Computed values

gaseous MnCp(CO)2(CNMe), name: dicarbonyl(cyclopentadienyl)(methyl isocyanide)manganese by G0W0@ωB97X-D3(BJ)//ωB97X-D3(BJ) (remark: not checked against measurements) -> binding energy of occupied level 13 counted down from the HOMO, degenerate levels counted once 15.3 eV, binding energy of occupied level 14 counted down from the HOMO, degenerate levels counted once 16.4 eV, binding energy of occupied level 15 counted down from the HOMO, degenerate levels counted once 17.6 eV, binding energy of occupied level 16 counted down from the HOMO, degenerate levels counted once 17.6 eV, binding energy of occupied level 17 counted down from the HOMO, degenerate levels counted once 18.0 eV, binding energy of occupied level 18 counted down from the HOMO, degenerate levels counted once 18.3 eV
gaseous Co(CO)(NO)(PF3), name: carbonyl(nitrosyl)(trifluorophosphine)cobalt by G0W0@ωB97X-D3(BJ)//ωB97X-D3(BJ) (remark: not checked against measurements; spin-contaminated) -> binding energy of occupied level 13 counted down from the HOMO, degenerate levels counted once 16.2 eV, binding energy of occupied level 14 counted down from the HOMO, degenerate levels counted once 16.2 eV, binding energy of occupied level 15 counted down from the HOMO, degenerate levels counted once 16.5 eV, binding energy of occupied level 16 counted down from the HOMO, degenerate levels counted once 16.5 eV, binding energy of occupied level 17 counted down from the HOMO, degenerate levels counted once 16.6 eV, binding energy of occupied level 18 counted down from the HOMO, degenerate levels counted once 17.2 eV